When atomic oxygen adsorbed on the (111) surface of Rh (No. 225) (surface: vicinal (557) (no reconstruction), step: type A (close-packed, square microfacet), terrace width: 13.1 Å, coverage: 1 O per 8.0 Å of step, site: terrace-center hcp, coordination: 3 terrace Rh) is calculated with r2SCAN+rVV10 on rescaled PBEsol geometries (remark: not checked against measurements; run without spin, though the metal is nearly magnetic), the energy relative to the most stable terrace site is 0.10 eV. We ran r2SCAN+rVV10 on the reaction C2F3O2* + H* → CF3COOH at a full inhibitor layer of CF3COOH (bound by CF3COOH + OH* → C2O2F3* + H2O; 3.4 per nm²) on amorphous SiO2 with 4.1×10¹⁴ OH/cm² (1.45 nm² supercell) (remark: one patch of a glass that a learned potential made; the slab has a lower form) and found that its newly formed O-Si bond length in the product is 1.65 Å. When a bilayer of α-In2Se3-type Ga2Se3 (fourfold side down) sliding from AbBcA BcCaB to AbBcA CaAbC stacking (atomic planes listed from the bottom, A/B/C for anions and a/b/c for cations) is calculated with DFT (LDA) (remark: not checked against measurements; rough, as the gap is nearly or fully closed; the LDA lacks long-range dispersion), the interlayer binding energy (in AbBcA BcCaB stacking) is 10.39 meV/Å². We ran r2SCAN with semicore states on an O atom (bonded to 2 In and 1 Ga at 1.88 to 2.16 Å) in reduced-density amorphous InGaZnO4 (ρ = 5.24 g cm⁻³) (pristine, quenched model 8) (remark: such values missed their lab check; a learned potential made the glass) and found that its ¹⁷O QCC (C_Q) is 3.41 MHz. When the reaction OH* + phenol → OPh* + H2O on amorphous Al2O3 with 7.2×10¹⁴ OH/cm² (1.11 nm² supercell) is calculated with optB88-vdW//r2SCAN+rVV10 (remark: r2SCAN+rVV10 missed its lab check on barriers; includes a surface proton's move; one patch of a glass that a learned potential made; the slab has a lower form), the E_a from the adsorbed state is 0.86 eV. When the reaction Hf(NMe2)4 → Hf(NMe2)3* + NMe2* (Hf(NMe2)4 = tetrakis(dimethylamido)hafnium) at a full inhibitor layer of butanethiol (bound by BuSH → C4H9* + S* + ½ H2; 2.7 per nm²) on clean (110) surface of tungsten (lateral cell area 1.48 nm², under 10 Pa of gas) is calculated with transition-state theory on r2SCAN+rVV10 (remark: not checked against measurements; the inhibitors move aside, over an unknown barrier; with estimated vibrations), the log10(net TOF / s⁻¹) at 150 °C, without competing reactions is -17.4, the log10(net TOF / s⁻¹) at 250 °C, without competing reactions is -15.4 and the log10(net TOF / s⁻¹) at 350 °C, without competing reactions is -14.5. When Se substituting for O (Se_O) in baddeleyite-type HfO2 (O sublattice position coordinated by 3 Hf atoms, mean separation 2.08 Å, total spin magnetization 0 μB (charge state 0), 1 μB (charge state -1)) is calculated with DFT (r2SCAN) (remark: one charge would lose its carrier to a band; such values missed their lab check), the reorganisation energy λ for q = 0, starting at the q = -1 equilibrium geometry is 0.72 eV, the Huang–Rhys factor for lattice relaxation after the charge-state change -1 → 0, evaluated in charge state 0 is 18, the accepting-mode phonon energy ħΩ for charge state 0, along the 0/-1 configuration coordinate is 30 meV and the accepting-mode phonon energy ħΩ for charge state -1, along the 0/-1 configuration coordinate is 21 meV. We ran r2SCAN+rVV10 on an orthorhombic (Pca2_1) Hf0.5Zr0.5O2(111) ferroelectric capacitor with Ru(0001) electrodes at zero bias (6 cation planes thick, ordered alloy, hcp Ru strained to fit the film, abrupt single-domain model, polarization counted from cubic fluorite, with 1 O added for each outermost cation at its top interface, polarized away from the top interface) (remark: not checked against measurements) and found that its ΔΦ_Bn (top interface, vs. stoichiometric interface) is 0.84 eV. We ran r2SCAN+rVV10 on 2-butyne adsorbed on bare Cu(111) (molecular adsorbate, areal density 1.14 nm⁻²) and found that its substrate deformation energy E_def,sub is 0.15 eV, its E_def(adsorbate) is 3.25 eV, its E_int between the deformed adsorbate and surface is -5.06 eV and its dispersion component of the adsorption energy from the nonlocal correlation functional is -0.43 eV. When an isolated system of one neutral nitrogen atom and one neutral magnesium atom (state: lowest found, energy reference: free atoms) is calculated with scalar-relativistic Hartree-Fock (remark: not checked against measurements), the interatomic potential at 1.3 Å is 8.326 eV, the interatomic potential at 1.4 Å is 5.109 eV, the interatomic potential at 1.5 Å is 3.090 eV, the interatomic potential at 1.6 Å is 1.879 eV, the interatomic potential at 1.8 Å is 0.596 eV and the interatomic potential at 2 Å is 0.209 eV. We ran r2SCAN+SOC on NbPdSi (No. 62) (crystal structure from r2SCAN, cell edges b, a, c in order of increasing length) and found that its ρ₀λ product along a (constant mean free path approximation) is 18.9 ×10⁻¹⁶ Ω m², its b-axis ρ₀λ figure of merit in the constant-mean-free-path approximation is 21.5 ×10⁻¹⁶ Ω m², its product of bulk resistivity and electron mean free path for current along c, with constant mean free path is 17.5 ×10⁻¹⁶ Ω m² and its resistivity-mean free path product ρλ in the constant-λ approximation (from the orientationally averaged conductivity) is 19.2 ×10⁻¹⁶ Ω m². When the aqueous etch step in which HF plus H3O⁺ breaks the Si-O bond of SiH3-OH (3 extra explicit H2O, [preassociated etchant] = 1 M, associative mechanism) is calculated with ωB97M-V/C-PCM//B3LYP-D4 (remark: this method missed its lab check), the Gibbs free energy of association of the separated reactants into the reactant complex at 25 °C is 23.7 kJ mol⁻¹, the Gibbs energy change at 25 °C on going from the separated reactants to transition state 1 (Si-F formation accompanied by 3 H transfers) is 47.2 kJ mol⁻¹, the free energy of the adduct intermediate relative to the isolated reactants at 25 °C is 7.1 kJ mol⁻¹, the G(TS2) − G(separated reactants) for Si–O bond breaking with H transfer at 25 °C is 5.2 kJ mol⁻¹ and the Gibbs energy ΔG of the post-reactive complex relative to the reactants at infinite separation (25 °C) is -3.8 kJ mol⁻¹. We ran B2GP-PLYP-D3(BJ)//ωB97X-D3(BJ) on the gas-phase dissociative electron attachment e⁻ + Ir(MeCp)(C2H4)2 → Ir(C2H4)2⁻ + MeCp (remark: not checked against measurements) and found that its thermochemical threshold at 0 K is 3.11 eV. We ran r2SCAN-D4//PBE0-D3(BJ) on the gas-phase reaction Ge(OMe)4 + H2S → Ge(OMe)3(SH) + MeOH (remark: not checked against measurements) and found that its ΔH_rxn at 298 K is -7.7 kJ mol⁻¹. We ran B3LYP-D4/C-PCM on the second intermediate in the aqueous cleavage of the Si-O bond of Si(OH)2-O in the ring Si(OH)2O(SiH2O)4 (a cluster model of SiO2) by HF with H3O⁺ (3 further explicit waters, etchant at 1 mol/L, its parts already together, associative path; at this point: adduct) and found that its Si-O bond distance (bond to the leaving group) is 1.650 Å, its interatomic distance between Si and F in the new bond is 1.691 Å and its angle between the newly formed bond and the leaving-group bond is 94 °. We ran rev-vdW-DF2 on an adlayer of MoCp on Si-terminated tetragonal MoSi2(112) (1.65 nm² cell) (remark: a forced packing, past saturation) and found that its work function for an areal density of 4.2 adsorbates per nm² is 4.17 eV, its mean atoms-in-molecules (Bader) net charge per adsorbate at 4.2 per square nanometre is 0.07 e, its work function for an areal density of 4.8 adsorbates per nm² is 4.03 eV and its mean atoms-in-molecules (Bader) net charge per adsorbate at 4.8 per square nanometre is 0.03 e.